Computed values

| formula | symmetry | method | remark | top optical phonon [cm-1] |
|---|---|---|---|---|
| La2AgF8 | C2/m | SevenNet-l3i5 (machine-learned potential) | without LO-TO splitting | 400 |